AlBAs₂ [P1], V_As (q = 0) center (site 1 of 6), 24-atom simulation cell, with respect to the elemental phases | LDA (remark: doubtful: it includes the strain energy of another functional's geometry) | defect formation energy 2.96 eV
HgZn7S8 [P3m1], neutral Hg-on-Zn antisite (site 4 of 7), 48-atom cell, from the pure elements | HSE06 (remark: doubtful: it includes the strain energy of another functional's geometry) | defect formation energy 1.66 eV
Ti₃AlB₄ [Pmmm], V_B (q = 0) center (8-fold site), 32-atom simulation cell, with respect to the elemental phases | PBEsol | defect formation energy 2.96 eV
Mg4Ag2Cu [R-3m], neutral Mg vacancy (13-fold site), 28-atom cell, from the pure elements | r2SCAN | defect formation energy 1.22 eV
In₄AlPAs₄ [Cm], Al_In (q = 0) center (site 4 of 4), 30-atom simulation cell, with respect to the elemental phases | r2SCAN | defect formation energy -0.45 eV
La₂Fe₂GeSi [P4mm], Ge_Si (q = 0) center, 24-atom simulation cell, with respect to the elemental phases | HSE06 (remark: doubtful: it includes the strain energy of another functional's geometry) | defect formation energy 0.30 eV
quadruple perovskite Fe₄Cu₃CdO₁₂, V_Fe (q = 0) center, 40-atom simulation cell, with respect to the elemental phases | PBEsol (remark: doubtful) | defect formation energy 4.07 eV
SrPdZnGa [R3m], neutral Pd-on-Ga antisite, 32-atom cell, from the pure elements | r2SCAN+SOC (remark: doubtful: it includes the strain energy of another functional's geometry) | defect formation energy -0.10 eV
BaRuPtO₆ [P312], V_O (q = 0) center, 27-atom simulation cell, with respect to the elemental phases | SevenNet-l3i5 (machine-learned potential) | defect formation energy 1.81 eV
Y₄AuGaO [P2₁/m], Ga_Y (q = 0) center (next to 1 O), 28-atom simulation cell, with respect to the elemental phases | PBEsol | defect formation energy 1.25 eV
Sr₂Pt₃NiAl₄ [P-4m2], V_Al (q = 0) center (site 1 of 3), 30-atom simulation cell, with respect to the elemental phases | SevenNet-0 (machine-learned potential) | defect formation energy 1.93 eV
Sc₅CuZn₄ [P4/mmm], Cu_Sc (q = 0) center (site 3 of 3), 40-atom simulation cell, with respect to the elemental phases | PBEsol | defect formation energy 1.01 eV
Ta2Nb4CN5 [P-6m2], neutral C vacancy, 48-atom cell, from the pure elements | r2SCAN+rVV10+SOC (remark: doubtful: it includes the strain energy of another functional's geometry) | defect formation energy 2.30 eV
PbSnSe₂ [P-1], V_Se (q = 0) center (next to 4 Pb and 2 Sn), 32-atom simulation cell, with respect to the elemental phases | PET-OMAD-S (machine-learned potential) | defect formation energy 2.05 eV
Hf₂Zr₂NbS₁₀ [P3m1], V_Hf (q = 0) center (site 1 of 2), 45-atom simulation cell, with respect to the elemental phases | r2SCAN+D3(BJ) | defect formation energy 7.95 eV
ZrPd₁₄Au [P4/mmm], Au_Pd (q = 0) center (site 5 of 5), 32-atom simulation cell, with respect to the elemental phases | r2SCAN | defect formation energy -0.12 eV
Au3In4Sn2 [I-4m2], neutral Au vacancy (next to 4 In and 4 Sn), 45-atom cell, from the pure elements | HSE06 (remark: doubtful: it includes the strain energy of another functional's geometry) | defect formation energy 0.99 eV
MgRh₃B [Pm-3m], B_Rh (q = 0) center, 35-atom simulation cell, with respect to the elemental phases | PET-MAD-S 1.6 (machine-learned potential) | defect formation energy 0.70 eV
Hf₃ZrCN₃ [Pm-3m], Oᵢ (q = 0) center, 32-atom simulation cell, with respect to the elemental phases | r2SCAN | defect formation energy -0.36 eV
InAl₃As₃Sb [Amm2], Al_As (q = 0) center (next to 3 Al and 1 In), 32-atom simulation cell, with respect to the elemental phases | LDA (remark: doubtful: it includes the strain energy of another functional's geometry) | defect formation energy 2.88 eV
KLiHgF6 [P312], neutral He interstitial, 27-atom cell, from the pure elements | r2SCAN | defect formation energy 0.13 eV
GaAl₃As₄ [P3m1], V_Al (q = 0) center (site 1 of 6), 64-atom simulation cell, with respect to the elemental phases | HSE06 (remark: doubtful: it includes the strain energy of another functional's geometry) | defect formation energy 4.67 eV
Sr₄SbTe₃ [Pm-3m], V_Te (q = 0) center, 32-atom simulation cell, with respect to the elemental phases | r2SCAN | defect formation energy 1.97 eV
Ga₂SeS [Cm], V_Ga (q = 0) center (site 6 of 6), 36-atom simulation cell, with respect to the elemental phases | r2SCAN+D3(BJ) | defect formation energy 2.85 eV